DFT results

monoclinic C14H8Mn2N2O10 [P2_1/c]
functional: r2SCAN+rVV10
C 2p PDOS per atom integrated over occupied states: 2.2
centroid of the occupied C 2p PDOS (E_VBM = 0): -6.27 eV
O 2p PDOS per atom integrated over occupied states: 4.8
centroid of the occupied O 2p PDOS (E_VBM = 0): -4.77 eV

monoclinic Cl2Co5O12Te4 [C2/c]
functional: r2SCAN+U+rVV10
Co 3d PDOS per atom integrated over occupied states: 7.2
centroid of the occupied Co 3d PDOS (E_VBM = 0): -2.61 eV
Te 5s PDOS per atom integrated over occupied states: 1.4
centroid of the occupied Te 5s PDOS (E_VBM = 0): -8.67 eV
Te 5p PDOS per atom integrated over occupied states: 1.9
centroid of the occupied Te 5p PDOS (E_VBM = 0): -4.63 eV